Simulation summary

We ran PBE0-D3(BJ)//ωB97X-D3(BJ) on the gas-phase ion-pair formation e⁻ + Te(NMe2) → Te⁻ + NMe2⁺ (rearranged) + e⁻ (remark: not checked against measurements) and found that its 0 K thermochemical threshold energy is 5.86 eV. We ran PBE0-D3(BJ)//ωB97X-D3(BJ) on the gas-phase ion-pair formation e⁻ + YCl3(PMe3) → YCl2(PMe3)⁺ + Cl⁻ + e⁻ (remark: not checked against measurements) and found that its 0 K thermochemical threshold energy is 7.36 eV.